Simulation summary

crystal  symmetry  method  elastic stiffness constant C44 [GPa]  elastic stiffness constant C55 [GPa]  elastic stiffness constant C66 [GPa]
orthorhombic DyPt₂Si  Pnma, no. 62  r2SCAN meta-GGA  50.5  77.8  33.0